crystal; space group; system; functional; remark; formation energy [eV]
Ge7Sn; Pmn21; neutral Ge-on-Sn antisite, 32-atom cell, Ge-rich; r²SCAN; -; 0.29
MoWSeTe3; P3m1, no. 156; neutral Te vacancy defect (VTe) (site 1 of 3), pure-element reservoirs, 24-atom supercell; optB88-vdW; -; 2.73
MoWSSe3; P3m1, no. 156; neutral Mo vacancy defect (VMo), 24-atom supercell at -2% equibiaxial strain parallel to (0001), pure elements as reservoirs; PBEsol; doubtful: it includes the strain energy of another functional's geometry; 4.86
delafossite CuInO2; R-3m; neutral Cu interstitial, under -2% of biaxial strain in the (0001) plane, 28-atom cell, from the pure elements; PBE+D4; doubtful: it includes the strain energy of another functional's geometry; 2.02
ordered Hf0.5Zr0.5O2; P-4m2, no. 115; neutral Hf vacancy defect (VHf), pure-element reservoirs, 24-atom supercell; PBEsol; doubtful: it includes the strain energy of another functional's geometry; 17.05
Tl3Br2I; P-6m2; neutral O interstitial, 24-atom cell, from the pure elements; RPBE; -; 0.76
ordered MoS1.25Se0.75; Pm, no. 6; neutral antisite Se on the S sublattice (SeS) (site 1 of 5), pure-element reservoirs, 24-atom supercell; PET-MAD-S 1.6+D3(BJ) (machine-learned potential); -; 0.46
WMoTe4; P-6m2; neutral Te vacancy (next to 3 W), 24-atom cell, from the pure elements; rev-vdW-DF2; -; 2.82